According to PW6B95-D3(BJ)//ωB97X-D3(BJ), the gas-phase ligand exchange AlHCl₂ + AlH₃ → 2 AlH₂Cl (remark: not checked against measurements) has a ΔrH(298 K) of -6.5 kJ/mol.
At the CCSD(T)//ωB97X-D3(BJ) level, the gas-phase ligand exchange SnCl4 + SiH(CH3)3 → SnHCl3 + SiCl(CH3)3 (remark: not checked against measurements) shows a ΔrH(298 K) of -41.4 kJ/mol.
At the ωB97M-V//ωB97X-D3(BJ) level, the gas-phase reaction Mo(N(CH3)2)4 + cyclo[OSiH2OSiH2] → Mo(OSiH2OSiH2N(CH3)2)(N(CH3)2)3 (second reactant: a molecular model of a siloxane ring of two Si; surface modeled: silica) (remark: not checked against measurements) shows a ΔrH(298 K) of -134.1 kJ/mol, a ΔG_rxn (100 °C, 1 bar) of -76.3 kJ/mol, a ΔG_rxn (200 °C, 1 bar) of -59.9 kJ/mol, a ΔG_rxn (300 °C, 1 bar) of -43.5 kJ/mol and a ΔG_rxn (400 °C, 1 bar) of -27.1 kJ/mol.
According to r²SCAN-D4//ωB97X-D3(BJ), the gas-phase protolysis Ru(acac)2(CO)2 + H2O2 → Ru(acac)(OOH)(CO)2 + Hacac (Hacac: acetylacetone (enol), acac: acetylacetonate) (remark: the same calculation in ωB97M-V missed its lab check on transition metals' reaction enthalpies) has a ΔrH(298 K) of 75.4 kJ/mol.
At the CCSD(T)//ωB97X-D3(BJ) level, the gas-phase proton-transfer reaction Ga(C₂H₅)(CH₃O)₂ + CH₃OH → Ga(CH₃O)₃ + C₂H₆ shows a ΔrH(298 K) of -57.0 kJ/mol.
According to ωB97M-V//ωB97X-D3(BJ), the gas-phase abstraction Cu(Me-amd) + O → Cu(CH3NC(CH3)NCH2) + OH (Me-amd: N,N'-dimethylacetamidinate) (remark: this method missed its lab check on transition metals' reaction enthalpies) has a ΔrH(298 K) of -94.7 kJ/mol, a ΔG_rxn (100 °C, 1 bar) of -99.8 kJ/mol, a ΔG_rxn (200 °C, 1 bar) of -101.7 kJ/mol, a ΔG_rxn (300 °C, 1 bar) of -103.7 kJ/mol and a ΔG_rxn (400 °C, 1 bar) of -105.8 kJ/mol.
According to CCSD(T)//ωB97X-D3(BJ), the gas-phase proton-transfer reaction ZrF₃I + HI → ZrF₂I₂ + HF (remark: the same calculation in ωB97M-V missed its lab check on transition metals' reaction enthalpies) has a ΔrH(298 K) of 31.1 kJ/mol.
At the PW6B95-D3(BJ)//ωB97X-D3(BJ) level, the gas-phase protolysis Ir(EtCp)(CO)2 + N2H4 → Ir(NH2NH)(CO)2 + EtCpH (EtCpH: 1-ethylcyclopentadiene) (remark: the same calculation in ωB97M-V missed its lab check on transition metals' reaction enthalpies) shows a ΔrH(298 K) of 93.1 kJ/mol.
According to ωB97M-V//ωB97X-D3(BJ), the gas-phase ligand-exchange reaction WHBr₄ + BH₃ → WH₂Br₃ + BH₂Br (remark: not checked against measurements; strong spin-orbit coupling is left out) has a ΔrH(298 K) of -13.2 kJ/mol, a ΔG_rxn (100 °C, 1 bar) of -25.5 kJ/mol, a ΔG_rxn (200 °C, 1 bar) of -29.2 kJ/mol, a ΔG_rxn (300 °C, 1 bar) of -33.1 kJ/mol and a ΔG_rxn (400 °C, 1 bar) of -37.0 kJ/mol.
At the ωB97M-V//ωB97X-D3(BJ) level, the ligand-exchange reaction InF₃ + Al(N(CH₃)₂)3 → In(N(CH₃)₂)F₂ + Al(N(CH₃)₂)2F in the gas phase (remark: not checked against measurements) shows a ΔrH(298 K) of -74.0 kJ/mol, a ΔG_rxn (100 °C, 1 bar) of -85.0 kJ/mol, a ΔG_rxn (200 °C, 1 bar) of -87.4 kJ/mol, a ΔG_rxn (300 °C, 1 bar) of -89.6 kJ/mol and a ΔG_rxn (400 °C, 1 bar) of -91.8 kJ/mol.
At the r²SCAN-D4//ωB97X-D3(BJ) level, the gas-phase abstraction Ru(C2H5)Cp(CO)2 + F → Ru(C2H4)Cp(CO)2 + HF (remark: the same calculation in ωB97M-V missed its lab check on transition metals' reaction enthalpies) shows a ΔrH(298 K) of -195.8 kJ/mol.
At the ωB97M-V//ωB97X-D3(BJ) level, the gas-phase proton-transfer reaction Ta(CH₃O)₃(NH₂)₂ + NH₃ → Ta(CH₃O)₂(NH₂)₃ + CH₃OH (remark: this method missed its lab check on transition metals' reaction enthalpies) shows a ΔrH(298 K) of 56.0 kJ/mol, a ΔG_rxn (100 °C, 1 bar) of 49.8 kJ/mol, a ΔG_rxn (200 °C, 1 bar) of 47.3 kJ/mol, a ΔG_rxn (300 °C, 1 bar) of 44.6 kJ/mol and a ΔG_rxn (400 °C, 1 bar) of 41.7 kJ/mol.